DFT results

Task: estimate the DFT (r2SCAN) result for monoclinic Ge2NiSc2 [C2/m, no. 12].
Answer: volume per atom 17 A^3/atom

Task: estimate the r2SCAN+rVV10 result for monoclinic CaLa2S4Sr [P2/m, no. 10].
Answer: Fermi-level density of states 0.41 per eV per atom